DFT results

We ran PBEsol on a (110) film of Hf2NbGa (about 7 Å thick, with Al for the outermost Ga) and found that its density of states within about 0.2 eV of the Fermi level is 1.060 states/eV per atom.

We ran HSE06 on the PdAu₃Cu₂In₃(101̄0) surface [P6̄2m, #189] (13.2 Å film) (remark: doubtful) and found that its density of states within about 0.2 eV of the Fermi level is 0.316 states/eV per atom.

When the (110) surface of La4HfAs5 [I4] (13.3 Å film) is calculated with PBEsol, the density of states within about 0.2 eV of the Fermi level is 0.270 states/eV per atom.

We ran r2SCAN on the BaPdAgZn(112̄0) surface [R3m, #160] (9.0 Å film) (remark: doubtful) and found that its density of states within about 0.2 eV of the Fermi level is 0.365 states/eV per atom.